Compound  Symmetry  Case  Functional  Remark  Result
single W atom adsorbed on TiN(111) with a monolayer of NH in the positions the next N layer would occupy  -  before reaction with the surface  r2SCAN+rVV10  this method missed its lab check; rests on an intact structure that is metastable against reacting with the surface; an idealized termination  energy gain on adsorption of an isolated atom, E(slab) + E(free atom) − E(adatom/slab) 4.11 eV
α-Al2O3  R-3c  Ca on Al's site, charge -1, no free-carrier scattering, 1e20 defects/cm³, 300 K, relaxation-time approximation  HSE06 (partly with r2SCAN force constants) + T-matrix and Boltzmann transport  the same calculation in r2SCAN missed its lab check on dopants that give free carriers; the defect's scattering is probably a little low  frequency up to which the spectral thermal conductivity integrates to 50% of κ_lat 4.1 THz; Λ_ph at 50% cumulative κ_ph 54 nm
β-Si3N4(0001) with 6.0 OH/nm² and 6.0 NH/nm²  -  reaction [C4H12NSi]* + Ru(tmm)(CO)3 → [C4H12NSi]Ru(tmm)(CO)2* + CO (Ru(tmm)(CO)3 = tricarbonyl(trimethylenemethane)ruthenium) at a full inhibitor layer of bis(dimethylamino)dimethylsilane (bound by SiMe2(NMe2)2 + H* → SiC4H12N* + C2H7N; 2.0 per nm²), 1.50 nm² periodic slab model  r2SCAN+rVV10  an unconfirmed saddle; the slab has a lower form  Bader charge on the reacting N atom in the transition state -1.46 e; Bader charge on the reacting Ru atom in the transition state 0.87 e; Bader charge on the reacting C atom in the transition state 1.11 e
amorphous HfO2 with 6.7 OH per nm²  -  surface O atom (bonded to 2 Hf, and to O of the adsorbate; 2.2 Å below the adsorbate-free surface's top heavy atom) beside adsorbed atomic O, coverage 0.84 per nm²  PBEsol ΔSCF on r2SCAN+rVV10 geometries  its lab check passed, but had no case like this; one small patch, and a learned potential made the glass; a bond of the surface opens; less sure, as electrons probably drifted into a level that the hole pulls down  O 1s core-level binding energy (CLBE, from the surface's pre-adsorption vacuum level, aligned to one measured peak) 536.44 eV; O 1s core-level shift with respect to the substrate line 1.93 eV
CH3C(CH2)NCCH(ads) → CH3C(CH)NCCH(ads) + H(ads) on CoSi(100) with mixed Co/Si termination  -  -  rev-vdW-DF2  this method missed its lab check  activation energy from the adsorbed reactant 0.71 eV
vapor-phase abstraction reaction of TiI4 with hydrogen atoms producing TiI3 and HI  -  -  r2SCAN-D4//ωB97X-D3(BJ)  the same calculation in ωB97M-V missed its lab check on activation energies  ΔH‡ (298 K, doublet path, vs. separated reactants) -8.9 kJ/mol
the gas-phase dissociation WOCl4(NHMe2)⁻ → WOCl3(NHMe2) + Cl⁻  -  -  ωB97M-V//ωB97X-D3(BJ)  not checked against measurements  D(0 K) 2.12 eV
aluminium antimonide  -  point defect Be(Al), defect charge -1, conc. 1E20 cm-3, temp. 300 K, relaxation-time approx., w/o free-carrier scattering  r2SCAN + T-matrix and Boltzmann transport  this method missed its lab check on dopants that give free carriers; the defect's scattering is probably a little low  frequency up to which the spectral thermal conductivity integrates to 50% of κ_lat 1.6 THz; Λ_ph at 50% cumulative κ_ph 300 nm
a-InGaZnO (In:Ga:Zn = 1:3:6)  -  In atom (neighbours O at 2.07, 2.10, 2.15, 2.19 and 2.31 Å; nearest metal Ga at 3.18 Å; 5.01 Å from the defect) at an O vacancy (charge +1; the missing O was bonded to 1 Ga and 3 Zn; nearest metals Ga at 1.8 Å, Zn at 1.9 Å, Zn at 2.3 Å, Zn at 2.7 Å and Zn at 3.0 Å)  HSE06 on r2SCAN geometries  not checked against measurements; a learned potential made the glass; this method's Ga and In couplings were 30 to 70% too small in two measured radicals; the isotropic part lacks core polarization; this form is never the stable one in HSE06  a_iso(¹¹⁵In) 56.9 MHz; ¹¹⁵In hyperfine interaction along the principal axis of weakest coupling 54.9 MHz; intermediate-magnitude principal value of the ¹¹⁵In hyperfine tensor 55.0 MHz; largest-magnitude principal value of the ¹¹⁵In hyperfine tensor 60.8 MHz
CoCp(CO)2 adsorbed on bare amorphous InGaZnO4  -  undissociated, 0.86 molecules/nm²  r2SCAN+rVV10  one small patch, and a learned potential made the glass; a bond of the surface opens  surface preparation energy (distortion to the adsorption geometry) 3.86 eV; energy cost of distorting the adsorbate from its free geometry to its adsorbed geometry 2.12 eV; interaction energy between the deformed adsorbate and the deformed surface -8.40 eV; adsorption energy contribution from nonlocal vdW correlation -0.63 eV
gas-phase EI fragmentation pathway RuCl2(CO) + e⁻ → [RuCl2]⁺ + CO + 2e⁻  -  -  CCSD(T)//ωB97X-D3(BJ)  not checked against measurements  thermochemical onset at 0 K 10.98 eV
gaseous TaF  -  name: tantalum monofluoride  ωB97M-V//ωB97X-D3(BJ)  -  cation energy change on optimisation from the neutral molecule's geometry -0.05 eV; anion relaxation energy (E_relaxed − E_neutral geometry) -0.08 eV
a free-standing (-201) film of 6 cation layers cut from β (C2/m) Ga2O3  -  indexed on a 12.2 × 3.0 × 5.8 Å cell, 2×1 cell, with 1 NH3 taken up on each face per 45 Å² cell  r2SCAN+rVV10  the same calculation in HSE06 missed its lab check; sensitive to the arrangement of H; the k-mesh can miss a band edge  E_vac − E_VBM(bulk) on the side with the higher vacuum level 5.41 eV; IP (bulk VBM, lower-vacuum-level side) 5.37 eV
monoclinic ZrO2(-111) hydroxylated to 4.5 bridged OH groups/nm²  -  N atom (in C9H24HfN3; bonded to 2 C and Hf) of the adsorbed product of the step O-H* + Hf(NEtMe)4 → O-Hf(NEtMe)3* + HNEtMe, adsorbate coverage of 0.75 per nm²  r2SCAN ΔSCF on r2SCAN+rVV10 geometries  its lab check passed, but had no case like this; the product may have lower forms  N 1s core-level binding energy (CLBE, from the surface's pre-adsorption vacuum level, aligned to one measured peak) 402.07 eV
Ge(100)-(2×1), with one H on each dimer atom  -  reaction Ge-H* + BCl3 → Ge-BCl2* + HCl, 1.28 nm² cell  optB88-vdW//r2SCAN+rVV10  not checked against measurements  reaction energy to the adsorbed products, relative to the separated reactants 0.19 eV; reaction energy including product desorption, relative to the separated reactants 0.42 eV; desorption energy of the gaseous by-product 0.22 eV
Heusler InCu2Lu  #225  r2SCAN lattice parameters and atomic positions  r2SCAN with spin–orbit coupling  -  average carrier speed at the Fermi level 7.83 ×10⁵ m/s